First-principles data

1. CsAgZrSeS2 (P21/m): HSE theoretical bandgap energy 1.13 eV